DFT results

Task: estimate the rev-vdW-DF2 result for the reaction NH3* + Cl* → NH2* + HCl* on Mo(110) precovered with 5.3 Cl per nm² (1.12 nm² cell).
Answer: N-H distance in the transition state (breaking bond) 1.79 Å, H-Cl distance in the transition state (forming bond) 1.38 Å, magnitude of the transition state's imaginary frequency (rigid slab) 161 cm-1, net Bader charge on the adsorbate in the transition state -0.54 e and zero-point correction to the forward barrier -0.17 eV

Task: estimate the rev-vdW-DF2 result for the reaction Ti(N(CH3)2)(NH3)* → Ti(HN(CH3)2)(NH2)* on N/Ti-terminated TiN(100).
Answer: N-H distance in the transition state (breaking bond) 1.30 Å, N-H distance in the transition state (forming bond) 1.34 Å, magnitude of the transition state's imaginary frequency (rigid slab) 1307 cm-1, net Bader charge on the adsorbate in the transition state 0.51 e and zero-point correction to the forward barrier -0.16 eV

Task: estimate the rev-vdW-DF2 result for the splitting of surface-bound MoO₂(NH₃)Cl into surface-bound MoO₂(NH₂)Cl and one hydrogen adatom on the (001) face of beta-Mo₂N terminated by molybdenum and nitrogen.
Answer: N-H distance in the transition state (breaking bond) 1.39 Å, magnitude of the transition state's imaginary frequency (rigid slab) 1174 cm-1, net Bader charge on the adsorbate in the transition state -1.35 e and zero-point correction to the forward barrier -0.16 eV

Task: estimate the rev-vdW-DF2 result for the H-transfer step from adsorbed CH₃NH₂ to the Ru(0001) surface, CH₃NH₂* → CH₃NH* + H*.
Answer: N-H distance in the transition state (breaking bond) 1.42 Å, magnitude of the transition state's imaginary frequency (rigid slab) 1190 cm-1, net Bader charge on the adsorbate in the transition state -0.10 e and zero-point correction to the forward barrier -0.20 eV